an iridium(110) (Fm3̄m)/zirconium disilicide (021) (Cmcm) junction, fit 4 was studied in r²SCAN+rVV10, where its interface separation energy equals 5.01 J m-2, its minimum distance across the interface d_min equals 2.21 Å and its contact potential V_c equals 0.155 eV.